Computed values

With DFT (PBEsol), we obtain for a neutral O vacancy (site 2 of 4) in ZnTiNb2O8 in P2 (24-atom cell) a calculated widest gap near the Fermi level of 2.558 eV and a calculated gap between filled and empty levels of 0.000 eV. With DFT (PBEsol), we obtain for a Cs-on-Ba substitution (site 2 of 2) in Ba4CoTaO8 in Cmmm, no. 65 (1/12 substitution) (remark: doubtful: the moment doesn't fit the electron count, so bands are partly filled on this k-mesh) a calculated widest gap near the Fermi level of 0.393 eV. Calculations on Sr substituting for Ba in scheelite-type BaMoO4 in I41/a (12.5% Sr) with HSE06 hybrid DFT yield a calculated widest gap near the Fermi level of 5.679 eV and a calculated gap between filled and empty levels of 5.679 eV. When undoped BaMoO4 (scheelite, I41/a) is measured, the optical gap is 4.3 eV (powder, solid-state synthesis at 900 C, crystallite size 154 nm, UV-Vis absorption). With DSH, we obtain for As substituting for O in HfGeO4 in I41/a (1 in 16) (remark: doubtful) a calculated widest gap near the Fermi level of 1.985 eV. With HSE06 hybrid DFT, we obtain for Ag substituting for Cd in a sheet of CdI2 (1 in 16) a calculated widest gap near the Fermi level of 2.723 eV, a net spin moment of the cell of 1 μB and a largest spin moment on one atom of 0.209 μB. Calculations on Li3LaAt6 in C2, no. 5 with r2SCAN meta-GGA yield a calculated widest gap near the Fermi level of 3.124 eV and a calculated gap between filled and empty levels of 3.124 eV. Calculations on a K-on-Cs substitution in CsAuNH3 in C2/c, no. 15 (1/8 substitution) with HSE06 hybrid DFT yield a calculated widest gap near the Fermi level of 0.892 eV and a calculated gap between filled and empty levels of 0.892 eV. With HSE06 hybrid DFT, we obtain for a neutral Al vacancy (site 2 of 2) in In3GaAl2P6 in Pm, no. 6 (24-atom supercell) (remark: doubtful: the moment doesn't fit the electron count, so bands are partly filled on this k-mesh) a calculated widest gap near the Fermi level of 1.184 eV, a calculated gap between filled and empty levels of 0.000 eV, a net spin moment of the cell of 1.25 μB and a largest spin moment on one atom of 0.334 μB. With HSE06 hybrid DFT, we obtain for a neutral H interstitial in RbLiSe in P4/nmm, no. 129 (24-atom supercell) a calculated widest gap near the Fermi level of 2.142 eV, a calculated gap between filled and empty levels of 0.886 eV, a net spin moment of the cell of 1 μB and a largest spin moment on one atom of 0.307 μB. With HSE06 hybrid DFT, we obtain for a neutral Mg interstitial in MgPb3SnS5 in Cm (30-atom cell) a calculated widest gap near the Fermi level of 0.940 eV and a calculated gap between filled and empty levels of 0.940 eV. With r2SCAN+D3(BJ), we obtain for a neutral N vacancy (site 2 of 2) in YSc2Ga3N6 in C2/m, no. 12 (36-atom supercell) a calculated widest gap near the Fermi level of 0.944 eV and a calculated gap between filled and empty levels of 0.000 eV. With r2SCAN+D3(BJ), we obtain for O substituting for Cl (next to 1 Au) in Cs2CuAuCl6 in I4/mmm (1 in 18) a calculated widest gap near the Fermi level of 1.817 eV and a calculated gap between filled and empty levels of 0.389 eV. Calculations on beta-Mg2SiO4 with DFT-LDA yield a calculated widest gap near the Fermi level of 4.734 eV and a calculated gap between filled and empty levels of 4.734 eV. As measured, Mg2SiO4 (forsterite, Pnma) has a band gap of 8.7 eV (300 K, normal-incidence specular reflectance). With r2SCAN0, we obtain for InGa3As4 in Pm a calculated widest gap near the Fermi level of 1.638 eV and a calculated gap between filled and empty levels of 1.638 eV. As measured, In0.25Ga0.75As (alloy, F-43m) has a band gap of 1.18 eV (film, strained on GaAs, optical measurement). With r2SCAN+D3(BJ), we obtain for ZrSn2SSe5 in Cm, no. 8 a calculated widest gap near the Fermi level of 0.446 eV and a calculated gap between filled and empty levels of 0.446 eV. With DFT (PBEsol), we obtain for a Zn-on-Li substitution in Li2TlBiCl6 in R-3, no. 148 (1/6 substitution) a calculated widest gap near the Fermi level of 2.226 eV and a calculated gap between filled and empty levels of 0.636 eV. With r2SCAN50, we obtain for BaTi2HfO6 in Pmn2_1, no. 31 (remark: doubtful) a calculated widest gap near the Fermi level of 6.691 eV. Calculations on a Cl-on-Se substitution (next to 1 Cr, 3 Na and 2 Sc) in Na2ScCrSe4 in P2/m, no. 10 (1/16 substitution) with HSE06 hybrid DFT (remark: doubtful) yield a calculated widest gap near the Fermi level of 1.268 eV. Calculations on a F-on-O substitution in CaBiO2I in Cmcm, no. 63 (1/12 substitution) with r2SCAN meta-GGA yield a calculated widest gap near the Fermi level of 2.715 eV and a calculated gap between filled and empty levels of 0.000 eV. With DD-RSH-CAM, we obtain for a Sn-on-As substitution in NaScAs2O7 in C2, no. 5 (25% Sn doping) (remark: doubtful) a calculated widest gap near the Fermi level of 5.415 eV. With HSE06 hybrid DFT, we obtain for a neutral Ag-on-Ti antisite in K2Ag2TiS4 in C222, no. 21 (36-atom supercell) a calculated widest gap near the Fermi level of 2.216 eV, a calculated gap between filled and empty levels of 0.286 eV, a net spin moment of the cell of 3 μB and a largest spin moment on one atom of 0.431 μB. Calculations on MgCd4S3Se2 in Cm, no. 8 with B3PW91 yield a calculated widest gap near the Fermi level of 2.113 eV and a calculated gap between filled and empty levels of 2.113 eV. With r2SCAN meta-GGA, we obtain for a Co-on-Ge substitution (6-fold site) in titanite-type CaGe2O5 in C2/c, no. 15 (1/8 substitution) (remark: doubtful: the cells may differ in a second way, such as a distortion that only some of them made, so their differences needn't come from the stated change) a calculated widest gap near the Fermi level of 0.995 eV. Calculations on a Sc-on-Mo substitution (site 4 of 5) in a sheet of Mo5Se8Te2 (10% Sc doping) with DFT (PBEsol) yield a calculated widest gap near the Fermi level of 1.019 eV and a calculated gap between filled and empty levels of 0.000 eV.